Simulation summary

1. Hf3W on amorphous Al2O3: DFT (r2SCAN) (remark: a learned potential made the glass) work function of the parted electrode 3.443 eV, unrelaxed work of separation 3.835 J/m²
2. P4/nmm LaOF(001) on I41/amd Mo2N(001): r2SCAN+rVV10 (remark: this method missed its lab check) electronic permittivity of the film along the normal 3.15
3. MoOs on amorphous Al2O3: r2SCAN with HSE06 band edges (remark: a learned potential made the glass; doubtful) hole barrier 4.179 eV
4. YPd3 contact on 4H-SiC (000-1): DFT (r2SCAN) interface energy 1.26 J/m²
5. In0.0625Al0.625Ga0.3125N–GaN heterointerface grown on ZnO(0001): HSE06 + SOC electron barrier from the first layer into the second -0.533 eV, calculated first layer's gap 3.950 eV, calculated second layer's gap 3.036 eV
6. tetragonal YSi2 (001)/rhombohedral BaTiO3 (11-20): r2SCAN+rVV10 (remark: this method failed a lab check: work of separation) work of separation 1.07 J/m²
7. P4/nmm HfSiS(001) on F-43m GaAs(100): r2SCAN+rVV10 with HSE06 band edges (remark: this method failed a lab check: a barrier's change between two metals on one substrate) electron barrier 1.39 eV, hole barrier -0.09 eV
8. orthorhombic PtF4 (010)/monoclinic Ga2O3 (100): r2SCAN+rVV10 work of separation 0.27 J/m², shortest distance across 2.02 Å, interface dipole 2.14 eV
9. ZrO2 with a La3Nb metal gate: DFT (r2SCAN) (remark: a learned potential made the glass) work function of the parted electrode 2.811 eV
10. GaN covered by Ta0.8Mg0.2O2.2: r2SCAN with hybrid band edges (remark: a learned potential made the glass) hole barrier 1.247 eV
11. tetragonal ZrO2 (001)/cubic BaO (100) stack: r2SCAN+rVV10 with HSE06 band edges valence offset (film less substrate) -4.27 eV, conduction offset (film less substrate) -1.80 eV
12. I4/mmm TaNi2(110) on Fm-3m RaF2(111): r2SCAN+rVV10 with HSE06 band edges (remark: this method failed a lab check: a barrier's change between two metals on one substrate) electron barrier 1.64 eV, hole barrier 6.16 eV